First-principles data

the gas-phase protolysis NbF5 + HBr → NbBrF4 + HF by PW6B95-D3(BJ)//ωB97X-D3(BJ) (remark: the same calculation in ωB97M-V missed its lab check on transition metals' reaction enthalpies) => reaction enthalpy at 298 K 26.7 kJ/mol
gas-phase protolysis SiH(N(CH3)2)3 + HBr → SiHBr(N(CH3)2)2 + HN(CH3)2 by PW6B95-D3(BJ)//ωB97X-D3(BJ) => reaction enthalpy at 298 K -41.2 kJ/mol
gas-phase protolysis Cu(P(CH3)3)(acac) + HCl → Cu(P(CH3)3)Cl + Hacac, Hacac: acetylacetone (enol), acac: acetylacetonate by r²SCAN-D4//ωB97X-D3(BJ) (remark: the same calculation in ωB97M-V missed its lab check on transition metals' reaction enthalpies) => reaction enthalpy at 298 K -41.2 kJ/mol
gas-phase metathesis (C5H5)Ru(CO)₂(C₂H₅) + BCl$_{3}$ → (C5H5)Ru(CO)₂Cl + BCl$_{2}$CH$_{2}$CH$_{3}$ by PW6B95-D3(BJ)//ωB97X-D3(BJ) (remark: not checked against measurements) => reaction enthalpy at 298 K -37.2 kJ/mol
protolytic ligand exchange Ir(Me-amd)(CO)$_{2}$ + HCOOH → Ir(HCOO)(CO)$_{2}$ + HMe-amd in the gas phase, HMe-amd: N,N'-dimethylacetamidine, Me-amd: N,N'-dimethylacetamidinate by ωB97M-V//ωB97X-D3(BJ) (remark: this method missed its lab check on transition metals' reaction enthalpies) => reaction enthalpy at 298 K 29.2 kJ/mol, Gibbs energy of reaction at 100 °C and 1 bar 28.2 kJ/mol, Gibbs energy of reaction at 200 °C and 1 bar 26.4 kJ/mol, Gibbs energy of reaction at 300 °C and 1 bar 24.4 kJ/mol, Gibbs energy of reaction at 400 °C and 1 bar 22.1 kJ/mol
the gas-phase ligand exchange AlHCl2 + SiH4 → AlH2Cl + SiH3Cl by r²SCAN-D4//ωB97X-D3(BJ) (remark: not checked against measurements) => reaction enthalpy at 298 K 74.2 kJ/mol
formation of MoO(NH$_{2}$NH)(OH)Cl$_{2}$ from MoO$_{2}$Cl$_{2}$ and N$_{2}$H$_{4}$ via gas-phase addition by PBE0-D3(BJ)//ωB97X-D3(BJ) (remark: not checked against measurements) => reaction enthalpy at 298 K -48.3 kJ/mol
the gas-phase reaction NiI2 + NH3 → NiI(NH2) + HI by CCSD(T)//PBE0-D3(BJ) (remark: not checked against measurements; the program warned about an electronic state) => reaction enthalpy at 298 K 100.3 kJ/mol
exchange reaction Ni(CH$_{2}$CHCH$_{2}$)$_{2}$(g) + GeH$_{4}$(g) → NiH(CH$_{2}$CHCH$_{2}$)(g) + GeH$_{3}$CH$_{2}$CHCH$_{2}$(g) by PW6B95-D3(BJ)//ωB97X-D3(BJ) (remark: not checked against measurements) => reaction enthalpy at 298 K 154.2 kJ/mol
formation of OsO$_{3}$(OH)(SH) from OsO$_{4}$ and H$_{2}$S via gas-phase addition by r²SCAN-D4//ωB97X-D3(BJ) (remark: not checked against measurements) => reaction enthalpy at 298 K 42.0 kJ/mol
the gas-phase ligand exchange SiH2I2 + Al(N(CH3)2)3 → SiHI2N(CH3)2 + AlH(N(CH3)2)2 by r²SCAN-D4//ωB97X-D3(BJ) (remark: not checked against measurements) => reaction enthalpy at 298 K 6.0 kJ/mol
exchange reaction WH$_{3}$Br$_{2}$(g) + AlH$_{3}$(g) → WH$_{4}$Br(g) + AlH$_{2}$Br(g) by ωB97M-V//ωB97X-D3(BJ) (remark: not checked against measurements; strong spin-orbit coupling is left out) => reaction enthalpy at 298 K -6.9 kJ/mol, Gibbs energy of reaction at 100 °C and 1 bar -14.4 kJ/mol, Gibbs energy of reaction at 200 °C and 1 bar -16.7 kJ/mol, Gibbs energy of reaction at 300 °C and 1 bar -19.2 kJ/mol, Gibbs energy of reaction at 400 °C and 1 bar -21.7 kJ/mol
gas-phase reaction Pt(acac)2 + BCl$_{3}$ → Pt(acac)Cl + BCl$_{2}$OC(CH$_{3}$)(CHC(CH$_{3}$)(O)), acac: acetylacetonate by PW6B95-D3(BJ)//ωB97X-D3(BJ) (remark: not checked against measurements) => reaction enthalpy at 298 K 16.4 kJ/mol
silylation channel of the gas-phase Mo(CH$_{2}$CHCH$_{2}$)$_{4}$ + SiH$_{4}$ reaction leading to Mo(CH$_{2}$CHCH$_{2}$)$_{3}$(SiH$_{3}$) + CH$_{3}$CHCH$_{2}$ by r²SCAN-D4//ωB97X-D3(BJ) (remark: not checked against measurements) => reaction enthalpy at 298 K 6.6 kJ/mol
gas-phase conversion of BBr$_{2}$F to BBrF$_{2}$ via protonolysis by HF with release of HBr by CCSD(T)//ωB97X-D3(BJ) => reaction enthalpy at 298 K -74.2 kJ/mol
gas-phase conversion of NbH$_{3}$F$_{2}$ to NbH$_{4}$F via protonolysis by H$_{2}$ with release of HF by ωB97M-V//ωB97X-D3(BJ) (remark: this method missed its lab check on transition metals' reaction enthalpies) => reaction enthalpy at 298 K 217.8 kJ/mol, Gibbs energy of reaction at 100 °C and 1 bar 205.3 kJ/mol, Gibbs energy of reaction at 200 °C and 1 bar 202.1 kJ/mol, Gibbs energy of reaction at 300 °C and 1 bar 199.0 kJ/mol, Gibbs energy of reaction at 400 °C and 1 bar 195.9 kJ/mol
the gas-phase protolysis TaBr5 + (CH3)3CNH2 → Ta((CH3)3CNH)Br4 + HBr by ωB97M-V//ωB97X-D3(BJ) (remark: this method missed its lab check on transition metals' reaction enthalpies) => reaction enthalpy at 298 K 4.3 kJ/mol, Gibbs energy of reaction at 100 °C and 1 bar 10.7 kJ/mol, Gibbs energy of reaction at 200 °C and 1 bar 12.8 kJ/mol, Gibbs energy of reaction at 300 °C and 1 bar 14.9 kJ/mol, Gibbs energy of reaction at 400 °C and 1 bar 16.9 kJ/mol
exchange reaction WH$_{3}$Cl$_{2}$(g) + AlH$_{3}$(g) → WH$_{4}$Cl(g) + AlH$_{2}$Cl(g) by CCSD(T)//ωB97X-D3(BJ) (remark: not checked against measurements; strong spin-orbit coupling is left out) => reaction enthalpy at 298 K -9.7 kJ/mol
gas-phase silylation Co(Me-amd)2 + Si2H6 → Co(Me-amd)(SiH3) + SiH3N(C(CH3)(NCH3))(CH3), Me-amd: N,N'-dimethylacetamidinate by PBE0-D3(BJ)//ωB97X-D3(BJ) (remark: not checked against measurements) => reaction enthalpy at 298 K 69.0 kJ/mol
the gas-phase protolysis Ga(CH3)3 + PH3 → Ga(CH3)2(PH2) + CH4 by CCSD(T)//ωB97X-D3(BJ) => reaction enthalpy at 298 K -59.0 kJ/mol
exchange reaction ReCl$_{5}$(g) + SiH$_{2}$Cl$_{2}$(g) → ReHCl$_{4}$(g) + SiHCl$_{3}$(g) by PW6B95-D3(BJ)//ωB97X-D3(BJ) (remark: not checked against measurements; strong spin-orbit coupling is left out) => reaction enthalpy at 298 K -28.4 kJ/mol
gas-phase oxidative addition of H$_{2}$O to Cu(acac) giving CuH(acac)(OH), acac: acetylacetonate by PBE0-D3(BJ)//ωB97X-D3(BJ) (remark: the same calculation in ωB97M-V missed its lab check on transition metals' reaction enthalpies; a species has a lower, rearranged form) => reaction enthalpy at 298 K 90.7 kJ/mol
homogeneous gas-phase protolytic reaction between RuCl4 and N2H4 producing Ru(NH2NH)Cl3 and HCl by r²SCAN-D4//ωB97X-D3(BJ) (remark: the same calculation in ωB97M-V missed its lab check on transition metals' reaction enthalpies; a ground state's spin is unsure) => reaction enthalpy at 298 K -75.0 kJ/mol
gas-phase conversion of SiH$_{2}$I$_{2}$ to SiHI$_{2}$OC(CH$_{3}$)(O) via protonolysis by CH$_{3}$C(O)OH with release of H$_{2}$ by r²SCAN-D4//ωB97X-D3(BJ) => reaction enthalpy at 298 K -76.9 kJ/mol
gas-phase conversion of Si(CH$_{3}$)$_{2}$(OH)$_{2}$ to Si(CH$_{3}$)(OH)$_{3}$ via protonolysis by H$_{2}$O with release of CH$_{4}$ by ωB97M-V//ωB97X-D3(BJ) => reaction enthalpy at 298 K -114.7 kJ/mol, Gibbs energy of reaction at 100 °C and 1 bar -114.3 kJ/mol, Gibbs energy of reaction at 200 °C and 1 bar -113.8 kJ/mol, Gibbs energy of reaction at 300 °C and 1 bar -113.2 kJ/mol, Gibbs energy of reaction at 400 °C and 1 bar -112.5 kJ/mol
formation of Ru(OH)F$_{4}$I from RuOF$_{4}$ and HI via gas-phase addition by r²SCAN-D4//ωB97X-D3(BJ) (remark: not checked against measurements; spin-contaminated) => reaction enthalpy at 298 K -62.0 kJ/mol
protolysis CrO$_{2}$Cl$_{2}$ + CH$_{3}$CH(CH$_{3}$)OH → CrO$_{2}$(CH$_{3}$CH(CH$_{3}$)O)Cl + HCl (gas phase) by ωB97M-V//ωB97X-D3(BJ) (remark: this method missed its lab check on transition metals' reaction enthalpies) => reaction enthalpy at 298 K -13.6 kJ/mol, Gibbs energy of reaction at 100 °C and 1 bar -1.4 kJ/mol, Gibbs energy of reaction at 200 °C and 1 bar 2.4 kJ/mol, Gibbs energy of reaction at 300 °C and 1 bar 6.1 kJ/mol, Gibbs energy of reaction at 400 °C and 1 bar 9.9 kJ/mol
HfCl$_{4}$ + HN(CH$_{3}$)$_{2}$ → Hf(N(CH$_{3}$)$_{2}$)Cl$_{3}$ + HCl (protonolysis, gas phase) by CCSD(T)//ωB97X-D3(BJ) (remark: the same calculation in ωB97M-V missed its lab check on transition metals' reaction enthalpies) => reaction enthalpy at 298 K 56.7 kJ/mol
gas-phase conversion of W(NH$_{2}$)$_{3}$Cl$_{2}$ to W(NH$_{2}$)$_{4}$Cl via protonolysis by NH$_{3}$ with release of HCl by CCSD(T)//ωB97X-D3(BJ) (remark: the same calculation in ωB97M-V missed its lab check on transition metals' reaction enthalpies; strong spin-orbit coupling is left out) => reaction enthalpy at 298 K 49.6 kJ/mol
formation of Nb(GeH$_{2}$F)F$_{4}$ from NbF$_{5}$ and GeH$_{2}$ via gas-phase insertion by ωB97M-V//ωB97X-D3(BJ) (remark: this method missed its lab check on transition metals' reaction enthalpies; the bond is only partly broken in the product) => reaction enthalpy at 298 K -82.0 kJ/mol, Gibbs energy of reaction at 100 °C and 1 bar -25.9 kJ/mol, Gibbs energy of reaction at 200 °C and 1 bar -11.0 kJ/mol, Gibbs energy of reaction at 300 °C and 1 bar 3.7 kJ/mol, Gibbs energy of reaction at 400 °C and 1 bar 18.2 kJ/mol
gas-phase conversion of MoF$_{6}$ to Mo(CH$_{3}$CH$_{2}$O)F$_{5}$ via protonolysis by CH$_{3}$CH$_{2}$OH with release of HF by CCSD(T)//ωB97X-D3(BJ) (remark: the same calculation in ωB97M-V missed its lab check on transition metals' reaction enthalpies) => reaction enthalpy at 298 K -52.4 kJ/mol
gas-phase protolysis ScCp2Cl + N2H4 → Sc(NH2NH)Cp2 + HCl by PW6B95-D3(BJ)//ωB97X-D3(BJ) (remark: the same calculation in ωB97M-V missed its lab check on transition metals' reaction enthalpies) => reaction enthalpy at 298 K 84.7 kJ/mol